- Rb2TlNbCl6 (I4/m): r²SCAN+rVV10 nearest neighbours (Nb–Cl) 2.47 Å, nearest neighbours (Tl–Cl) 3.04 Å, nearest neighbours (Rb–Cl) 3.33 Å
- Li₂(O₂)Br₂ (No. 12): r²SCAN+rVV10 mean Bader basin volume (Li) 3.8 Å³, mean Bader basin volume (Br) 38.1 Å³, mean Bader basin volume (O) 16.2 Å³
- HfTiMoCo (No. 99): r²SCAN sizes of spin moments (with spin-orbit coupling, Ti) 0.24 μB, sizes of spin moments (with spin-orbit coupling, Co) 1.28 μB
- Cu[B(OH)₄]Cl (No. 85): r²SCAN+U nearest neighbours (H–O) 0.97 Å, nearest neighbours (B–O) 1.47 Å, nearest neighbours (Cu–O) 1.96 Å, nearest neighbours (H–Cl) 2.26 Å